Calculated properties

Crystal & Space group & Method & Remark & Result \\
\hline
Mo$_{2}$ZnMgO$_{8}$ & No. 3 & PBE & - & density 5.024 g/cm3; average nearest-neighbour interatomic distance 1.869 Å; unit-cell edge length a 4.737 Å; lattice parameter b 5.797 Å; c lattice constant 4.929 Å; interaxial angle β in the conventional cell 90.12 ° \\
AgScBr$_{4}$ & No. 10 & PBE+D3(BJ) & doubtful & effective mass of electrons 1.51 m_0 \\